Computed values

At the rev-vdW-DF2 level, ZrCp(NMe2)3 adsorbed on bare Pt(111) (associative (non-dissociative) adsorption at 0.94 nm⁻²) shows a d$_{min}$(N_ads-Pt_surf) of 2.15 Å.